Simulation summary

individual Zr atom on the (211) surface of Mo by transition-state theory on RPBE with r2SCAN+rVV10's prefactor (remark: the same calculation in r2SCAN+rVV10 missed its lab check on barriers) → hop frequency per pathway in the easiest direction at 25 °C 500000 s⁻¹, hop frequency per pathway in the easiest direction at 100 °C 1.1e+07 s⁻¹, hop frequency per pathway in the easiest direction at 250 °C 3.7e+08 s⁻¹, hop frequency per pathway in the easiest direction at 400 °C 2.6e+09 s⁻¹
homoepitaxial Ag adatom on Ag(110) by transition-state theory on PBEsol with r2SCAN+rVV10's prefactor (remark: the same calculation in r2SCAN+rVV10 missed its lab check on barriers) → hop frequency per pathway in the easiest direction at 25 °C 6.7e+06 s⁻¹, hop frequency per pathway in the easiest direction at 100 °C 8.1e+07 s⁻¹, hop frequency per pathway in the easiest direction at 250 °C 1.4e+09 s⁻¹, hop frequency per pathway in the easiest direction at 400 °C 6.8e+09 s⁻¹
Cl monomer on bare GaAs(110) by transition-state theory on rev-vdW-DF2 with r2SCAN+rVV10's prefactor (remark: the same calculation in r2SCAN+rVV10 missed its lab check on barriers) → hop frequency per pathway in the easiest direction at 25 °C 1100 s⁻¹, hop frequency per pathway in the easiest direction at 100 °C 84000 s⁻¹, hop frequency per pathway in the easiest direction at 250 °C 1.2e+07 s⁻¹, hop frequency per pathway in the easiest direction at 400 °C 1.9e+08 s⁻¹
a single Mg adatom on Cu(111) by transition-state theory on RPBE with r2SCAN+rVV10's prefactor (remark: the same calculation in r2SCAN+rVV10 missed its lab check on barriers; only a scale, as the barrier is under 3 kT) → hop frequency per pathway in the easiest direction at 25 °C 8.7e+11 s⁻¹, hop frequency per pathway in the easiest direction at 100 °C 1e+12 s⁻¹, hop frequency per pathway in the easiest direction at 250 °C 1.2e+12 s⁻¹, hop frequency per pathway in the easiest direction at 400 °C 1.4e+12 s⁻¹
single Mn adatom on monolayer h-BN under 1.5% of biaxial tension by transition-state theory on r2SCAN+rVV10 (remark: this method missed its lab check on barriers; a barrier under about 0.01 eV isn't resolved; the search for paths was incomplete; a saddle lies slightly off the traced path; the prefactor is assumed, and may be tenfold off; only a scale, as the barrier is under 3 kT) → hop frequency per pathway in the easiest direction at 25 °C 6e+12 s⁻¹, hop frequency per pathway in the easiest direction at 100 °C 7.5e+12 s⁻¹, hop frequency per pathway in the easiest direction at 250 °C 1.1e+13 s⁻¹, hop frequency per pathway in the easiest direction at 400 °C 1.4e+13 s⁻¹
single adsorbed platinum atom on (111)-oriented rhodium strained 3% in biaxial tension by transition-state theory on PBEsol (remark: not checked against measurements) → hop frequency per pathway in the easiest direction at 25 °C 5.7e+09 s⁻¹, hop frequency per pathway in the easiest direction at 100 °C 1.8e+10 s⁻¹, hop frequency per pathway in the easiest direction at 250 °C 6.8e+10 s⁻¹
individual Zr atom on the (10-10) surface of Ru by transition-state theory on r2SCAN+rVV10 with PBEsol's prefactor (remark: this method missed its lab check on barriers; the slab's magnetism may be an artefact; only a scale, as the barrier is under 3 kT) → hop frequency per pathway in the easiest direction at 100 °C 9.7e+10 s⁻¹, hop frequency per pathway in the easiest direction at 250 °C 2e+11 s⁻¹, hop frequency per pathway in the easiest direction at 400 °C 2.9e+11 s⁻¹
individual Ni atom on the (0001) surface of Os by transition-state theory on r2SCAN+rVV10 (remark: this method missed its lab check on barriers) → hop frequency per pathway in the easiest direction at 25 °C 1.8e+06 s⁻¹, hop frequency per pathway in the easiest direction at 100 °C 3.4e+07 s⁻¹, hop frequency per pathway in the easiest direction at 250 °C 9.4e+08 s⁻¹, hop frequency per pathway in the easiest direction at 400 °C 6e+09 s⁻¹
a single Co adatom on Co(0001) with Pt in a quarter of its top layer by transition-state theory on r2SCAN+rVV10 with RPBE's prefactor (remark: not checked against measurements; the added element's arrangement is assumed) → hop frequency per pathway in the easiest direction at 25 °C 860000 s⁻¹, hop frequency per pathway in the easiest direction at 100 °C 1.7e+07 s⁻¹, hop frequency per pathway in the easiest direction at 250 °C 5e+08 s⁻¹, hop frequency per pathway in the easiest direction at 400 °C 3.3e+09 s⁻¹
single H atom adsorbed on monolayer 1T-PtS2 by transition-state theory on PBEsol (remark: the same calculation in r2SCAN+rVV10 missed its lab check on barriers; the prefactor is assumed, and may be tenfold off) → hop frequency per pathway in the easiest direction at 25 °C 63000 s⁻¹, hop frequency per pathway in the easiest direction at 100 °C 3.2e+06 s⁻¹, hop frequency per pathway in the easiest direction at 250 °C 3e+08 s⁻¹, hop frequency per pathway in the easiest direction at 400 °C 4e+09 s⁻¹
a single N adatom on Ir(100) by transition-state theory on r2SCAN+rVV10 (remark: this method missed its lab check on barriers) → hop frequency per pathway in the easiest direction at 25 °C 4.8e+08 s⁻¹, hop frequency per pathway in the easiest direction at 100 °C 2.9e+09 s⁻¹, hop frequency per pathway in the easiest direction at 250 °C 2.1e+10 s⁻¹, hop frequency per pathway in the easiest direction at 400 °C 6.5e+10 s⁻¹
single In atom adsorbed on clean orthorhombic NiSi(010) (Pnma axes, b shortest) by transition-state theory on RPBE with r2SCAN+rVV10's prefactor (remark: the same calculation in r2SCAN+rVV10 missed its lab check on barriers; probably depends on the cell's size; the thin slab distorts; the surface is metastable, as it has a lower form) → hop frequency per pathway in the easiest direction at 25 °C 840000 s⁻¹, hop frequency per pathway in the easiest direction at 100 °C 1.6e+07 s⁻¹, hop frequency per pathway in the easiest direction at 250 °C 4.8e+08 s⁻¹, hop frequency per pathway in the easiest direction at 400 °C 3.2e+09 s⁻¹
single Ga atom adsorbed on monolayer 1T-SnS2 by transition-state theory on HSE06//r2SCAN+rVV10 with r2SCAN+rVV10's prefactor (remark: the same calculation in r2SCAN+rVV10 missed its lab check on barriers; the program warned about an electronic state; may depend on the cell and k-mesh) → hop frequency per pathway in the easiest direction at 25 °C 1.4e+10 s⁻¹, hop frequency per pathway in the easiest direction at 100 °C 3.6e+10 s⁻¹
single Ag atom adsorbed on monolayer 1T-HfS2 by transition-state theory on PBEsol with r2SCAN+rVV10's prefactor (remark: the same calculation in r2SCAN+rVV10 missed its lab check on barriers) → hop frequency per pathway in the easiest direction at 25 °C 5.9e+08 s⁻¹, hop frequency per pathway in the easiest direction at 100 °C 2.8e+09 s⁻¹, hop frequency per pathway in the easiest direction at 250 °C 1.7e+10 s⁻¹, hop frequency per pathway in the easiest direction at 400 °C 4.5e+10 s⁻¹
individual Sb atom on the (0001) surface of Hf by transition-state theory on r2SCAN+rVV10 with PBEsol's prefactor (remark: this method missed its lab check on barriers; the slab's magnetism may be an artefact; only a scale, as the barrier is under 3 kT) → hop frequency per pathway in the easiest direction at 250 °C 1.5e+11 s⁻¹, hop frequency per pathway in the easiest direction at 400 °C 2.4e+11 s⁻¹
single Zr adatom on bare α-quartz SiO2(0001), closed by siloxane bridges by transition-state theory on PBEsol with r2SCAN+rVV10's prefactor (remark: the same calculation in r2SCAN+rVV10 missed its lab check on barriers) → hop frequency per pathway in the easiest direction at 25 °C 2.4e+09 s⁻¹, hop frequency per pathway in the easiest direction at 100 °C 1e+10 s⁻¹, hop frequency per pathway in the easiest direction at 250 °C 5.4e+10 s⁻¹, hop frequency per pathway in the easiest direction at 400 °C 1.3e+11 s⁻¹
individual Pb atom on the (111) surface of Au by transition-state theory on r2SCAN+rVV10 (remark: this method missed its lab check on barriers) → hop frequency per pathway in the easiest direction at 25 °C 2.3e+10 s⁻¹, hop frequency per pathway in the easiest direction at 100 °C 5.1e+10 s⁻¹
individual Si atom on the (0001) surface of Zn by transition-state theory on PBEsol with r2SCAN+rVV10's prefactor (remark: the same calculation in r2SCAN+rVV10 missed its lab check on barriers) → hop frequency per pathway in the easiest direction at 25 °C 1.9e+10 s⁻¹, hop frequency per pathway in the easiest direction at 100 °C 5.7e+10 s⁻¹, hop frequency per pathway in the easiest direction at 250 °C 2.1e+11 s⁻¹
a single Mn adatom on W(110) under 3% of biaxial tension by transition-state theory on r2SCAN+rVV10 (remark: not checked against measurements; functionals disagree on its spin) → hop frequency per pathway in the easiest direction at 25 °C 2.1e+06 s⁻¹, hop frequency per pathway in the easiest direction at 100 °C 3.4e+07 s⁻¹, hop frequency per pathway in the easiest direction at 250 °C 8.4e+08 s⁻¹, hop frequency per pathway in the easiest direction at 400 °C 4.9e+09 s⁻¹
single adsorbed molybdenum atom on (111)-oriented platinum strained 3% in biaxial tension by transition-state theory on PBEsol (remark: not checked against measurements) → hop frequency per pathway in the easiest direction at 25 °C 30 s⁻¹, hop frequency per pathway in the easiest direction at 100 °C 5500 s⁻¹, hop frequency per pathway in the easiest direction at 250 °C 2.1e+06 s⁻¹, hop frequency per pathway in the easiest direction at 400 °C 5.7e+07 s⁻¹
Ge monomer on bare TaC(100) by transition-state theory on RPBE with r2SCAN+rVV10's prefactor (remark: the same calculation in r2SCAN+rVV10 missed its lab check on barriers) → hop frequency per pathway in the easiest direction at 25 °C 6000 s⁻¹, hop frequency per pathway in the easiest direction at 100 °C 290000 s⁻¹, hop frequency per pathway in the easiest direction at 250 °C 2.4e+07 s⁻¹, hop frequency per pathway in the easiest direction at 400 °C 2.7e+08 s⁻¹
lone Mo adatom on the Pd-alloyed Al(111) surface, with Pd in 25% of top-layer sites by transition-state theory on r2SCAN+rVV10 (remark: not checked against measurements; the adatom is partly embedded, or the surface buckles under it; functionals disagree on its spin; the added element's arrangement is assumed) → hop frequency per pathway in the easiest direction at 25 °C 0.35 s⁻¹, hop frequency per pathway in the easiest direction at 100 °C 160 s⁻¹, hop frequency per pathway in the easiest direction at 250 °C 160000 s⁻¹, hop frequency per pathway in the easiest direction at 400 °C 7.7e+06 s⁻¹
a single Co adatom on monolayer WS2 under 3% of biaxial tension by transition-state theory on r2SCAN+rVV10 (remark: this method missed its lab check on barriers) → hop frequency per pathway in the easiest direction at 25 °C 0.45 s⁻¹, hop frequency per pathway in the easiest direction at 100 °C 180 s⁻¹, hop frequency per pathway in the easiest direction at 250 °C 170000 s⁻¹, hop frequency per pathway in the easiest direction at 400 °C 7.7e+06 s⁻¹
a single C adatom on bare NiAl(110) by transition-state theory on rev-vdW-DF2 (remark: the same calculation in r2SCAN+rVV10 missed its lab check on barriers; the prefactor is assumed, and may be tenfold off) → hop frequency per pathway in the easiest direction at 25 °C 5.4e-17 s⁻¹, hop frequency per pathway in the easiest direction at 100 °C 4.7e-11 s⁻¹, hop frequency per pathway in the easiest direction at 250 °C 0.00030 s⁻¹, hop frequency per pathway in the easiest direction at 400 °C 1.9 s⁻¹